Task: estimate the PBE0-D3(BJ) result for gaseous Si(tBu)F3.
Answer: r(Si-C) between the central atom and the ligand 1.850 Å, r(Si-F) between the central atom and the ligand 1.582 Å, IAO atomic charge at the Si centre 1.91 e and QTAIM charge on the central Si 3.19 e

Task: estimate the B3LYP-D4/C-PCM result for the third transition state in the aqueous cleavage of the Si-C bond of Si(OH)3-CH2SiH3 (a cluster model of SiC or SiCO) by acid hydrolysis with H3O⁺ (2 further explicit waters, etchant at 1 mol/L, dissociative path; at this point: Si-O forms).
Answer: Si-C bond distance (bond to the leaving group) 3.615 Å, magnitude of the imaginary vibrational frequency 40 cm^-1, length of the partially formed Si-O bond 3.370 Å and ∠(forming bond, bond to LG) 121 degrees

Q: What does B3LYP-D4/C-PCM give for the intermediate in the aqueous cleavage of the Si-C bond of SiF3-CH3 (a cluster model of a low-k organosilicate) by HF (2 further explicit waters, etchant at 1 mol/L, associative path; at this point: adduct)?
A: The Si-C bond distance (bond to the leaving group) is 1.856 Å.

Task: estimate the ωB97X-D3(BJ) result for TS(Al(C2H5)3 + Si2H6 → Al(C2H5)2(SiH3) + SiH3CH2CH3, gas-phase silylation) (singlet path).
Answer: r_Si–C (forming bond) 2.20 Å and Mayer bond order of the developing silicon–carbon bond 0.55

Task: estimate the ωB97X-D3(BJ) result for the gas-phase formation of SiH(CH3)3 and BH2CH3 from Si(CH3)4 and BH3 via ligand exchange.
Answer: length of the reacting Si–C bond in the first reactant 1.88 Å, Mayer bond order of the first reactant's reacting silicon–carbon bond 1.12, Hirshfeld partial charge on the Si atom of the first reactant 0.39 e, length of the reacting B–H bond in the second reactant 1.20 Å, MBO of the reacting B–H bond in reactant 2 0.98 and q(B) (Hirshfeld, second reactant) 0.18 e

Task: estimate the B3LYP-D4/C-PCM result for the intermediate in the aqueous cleavage of the Si-C bond of Si(OH)3-CH2SiH3 (a cluster model of SiC or SiCO) by HF (1 further explicit water, etchant at 1 mol/L, dissociative path; at this point: with the bond broken and nothing in its place).
Answer: Si-C bond distance (bond to the leaving group) 3.723 Å

Q: What does ωB97X-D3(BJ) give for the transition state of the gas-phase ligand exchange Si(CH3)3(N(CH3)2) + SiH3N(CH3)2 → Si(CH3)2(N(CH3)2)2 + SiH3CH3 (singlet path)?
A: The r_Si–C (forming bond) is 2.43 Å and the Mayer bond order of the developing silicon–carbon bond is 0.37.